First-principles data

(0001)-oriented β-Si3N4 with 6.0 NH2 and 6.0 NH surface species per nm², band of the antisymmetric N-H stretch of NH2 bonded to Si (one mode per cell) at the reacting site after the step Ru(dmbd)(CO)3 → Ru(dmbd)(CO)2* + CO (dmbd = 2,3-dimethylbutadiene), 1.5 nm² cell by GGA-PBEsol (remark: not checked against measurements; the product may have lower forms) -> infrared intensity (per cell, field normal to the surface) 0.6 km/mol
Q³ α-cristobalite SiO2(101) surface (4.9 SiOH nm⁻²), band of the O-H stretch of weakly hydrogen-bonded OH bonded to Si (the lower in wavenumber of 2 such; 2 modes per cell) at the reacting site before the step O-H* + SiMe2(NMe2)2 → O-SiMe(NMe2)2* + CH4, 1.6 nm² cell by GGA-PBEsol (remark: not checked against measurements) -> infrared intensity (per cell, field normal to the surface) 28 km/mol